Formula  Symmetry  Case  Method  Remark  Computed band-gap energy [eV]  experiment
Mg2AuGaSe4  I-42m  at 4 GPa  HSE06 hybrid DFT  -  2.1  -
In₄ZnAs₄S  R3m  -  r2SCAN meta-GGA  -  0.2  -
Zn₃BeS₄  P4̄3m  under uniaxial strain of +1.6% in the [001] direction, other dimensions fixed  N12  -  3.0  -
iron disilicide  P4₂/mnm  at the lattice parameters of FeGe₂  GW (G0W0 from HSE06)  -  1.3  unstrained FeSi2 (β, Cmce): band gap 0.86 eV (quasidirect)
Pt₂PdAs₂  R3̄m  -  HSE06 hybrid DFT  -  0.0  -
ZnCdK₂F₆  Fm3̄m  -  evGW0@r²SCAN  -  7.5  -
PtRh₂Ru  I4̄m2  uniaxial strain ∥ [001]: +0.5%  DFT (PBEsol)  -  0.0  -
HfMo3N4  I4/mmm  -  DFT-LDA  -  0.0  -
SnHgCuNaSe₄  I4̄  (110)-plane biaxial strain: +1.2%  SCAN0  -  1.4  -
NbHfSiN  R3m  -  HSE12  -  0.0  -
Zn₃MgCsAs₃  Pmm2  at the lattice parameters of CsCdZn₃As₃  HSE06 hybrid DFT  -  1.0  -
Al₄NAs₂Sb  I4̄  at the lattice parameters of Ga₄NAs₂Sb  BEEF-vdW  doubtful: the gap is so narrow that the bands may be crossed or inverted  0.1  -
LiKO  P4/nmm  -  HSE06 hybrid DFT  -  4.9  -
Pb₂FeKO₆  R3  -  r2SCAN meta-GGA  not the ground state  0.3  -
Cd3ZnS2Te2  R3m  -  DFT (PBEsol)  doubtful: the gap is so narrow that the bands may be crossed or inverted  0.1  -
MgCdS2  R3m  -  DFT (PBEsol)  -  1.8  -